Simulation summary

formula & symmetry & method & calculated band-gap energy [eV] \\
\hline
Rb$_{2}$PdH$_{4}$ & I4/mmm & HSE06 & 3.83 \\
LiTlCdO$_{3}$ & C2/m & HSE06 & 1.43 \\
Li$_{7}$NbO$_{4}$F$_{4}$ & Fmm2 & HSE06 & 3.56 \\
NaAuF$_{2}$ & R-3m & HSE06 & 2.84 \\
Hg3SnF6 & R-3 & HSE06 & 2.84 \\
Na$_{3}$Li$_{2}$Ca$_{3}$N$_{2}$ & P-4m2 & r2SCAN & 0.00 \\
MgSnSeBr$_{2}$ & Cmcm & HSE06 & 3.10 \\
Ca6La6O3(BO3)8 & Cm & HSE06 & 6.23 \\
NaBa2Tl9 & P4/mmm & PBEsol & 0.00 \\
CuHgAlCl$_{6}$ & C2 & r2SCAN+D4 & 2.22 \\
Sr2P2Se6 & P21/c & HSE06 & 3.18 \\
Y$_{5}$In$_{2}$As & Amm2 & r2SCAN & 0.00 \\